Task: estimate the r2SCAN meta-GGA result for ScCuAl5 (P4/mmm).
Answer: Fermi-level density of states 0.28 per eV per atom

Q: What does r2SCAN meta-GGA give for TcRu3 (P63/mmc)?
A: The Fermi-level density of states is 0.73 per eV per atom.

Task: estimate the r2SCAN meta-GGA result for Sc3Fe2Ga6 (Pnma).
Answer: Fermi-level density of states 0.45 per eV per atom

Q: What does r2SCAN meta-GGA give for BaMg2GeSi (I4mm)?
A: The Fermi-level density of states is 0.16 per eV per atom.

Task: estimate the r2SCAN meta-GGA result for YbNiGa2 (Cmcm).
Answer: Fermi-level density of states 0.90 per eV per atom

Task: estimate the r2SCAN meta-GGA result for SRO (P63/mmc).
Answer: Fermi-level density of states 0.27 per eV per atom

Q: What does r2SCAN meta-GGA give for Zr2PdZn6 (P-3m1)?
A: The Fermi-level density of states is 0.50 per eV per atom.

Task: estimate the r2SCAN meta-GGA result for ordered Sc3GeSe0.5S1.5 (C2/m).
Answer: Fermi-level density of states 0.30 per eV per atom

Task: estimate the r2SCAN meta-GGA result for CaCuSn (Pnma).
Answer: Fermi-level density of states 0.44 per eV per atom

Q: What does r2SCAN meta-GGA give for Rh2AsO6 (Pnnm)?
A: The Fermi-level density of states is 0.41 per eV per atom.

Task: estimate the r2SCAN meta-GGA result for Fe15Rh (Pm-3m).
Answer: Fermi-level density of states 0.75 per eV per atom

Q: What does r2SCAN meta-GGA give for Ni3Pd2Cu (C2/m)?
A: The Fermi-level density of states is 0.88 per eV per atom.

Q: What does r2SCAN meta-GGA give for La12ZnSn3 (P4/mmm)?
A: The Fermi-level density of states is 1.29 per eV per atom.

Q: What does r2SCAN meta-GGA give for Tb3Cu4Sn4 (Immm)?
A: The Fermi-level density of states is 0.19 per eV per atom.

Task: estimate the r2SCAN meta-GGA result for Sc2Pt4AlSi (Amm2).
Answer: Fermi-level density of states 0.27 per eV per atom

Q: What does r2SCAN meta-GGA give for ZrZn8 (I4/mmm)?
A: The Fermi-level density of states is 0.35 per eV per atom.

Task: estimate the r2SCAN meta-GGA result for La6InSb (P4/mmm).
Answer: Fermi-level density of states 1.19 per eV per atom

Q: What does r2SCAN meta-GGA give for Mg4Ag5Al (P4/mmm)?
A: The Fermi-level density of states is 0.25 per eV per atom.

Task: estimate the r2SCAN meta-GGA result for RuIrGe2 (Pmc21).
Answer: Fermi-level density of states 0.30 per eV per atom

Task: estimate the r2SCAN meta-GGA result for TaPdAu4 (C2/m).
Answer: Fermi-level density of states 0.50 per eV per atom

Task: estimate the r2SCAN+rVV10 result for Tb6Br7 (C2/m).
Answer: Fermi-level density of states 0.29 per eV per atom

Q: What does r2SCAN+rVV10 give for BiGeTe3 (P21/m)?
A: The Fermi-level density of states is 0.32 per eV per atom.

Q: What does r2SCAN+rVV10 give for Ca2LaCBi (P4/mmm)?
A: The Fermi-level density of states is 0.32 per eV per atom.

Q: What does r2SCAN meta-GGA give for MgRu2Sb (Fm-3m)?
A: The Fermi-level density of states is 0.35 per eV per atom.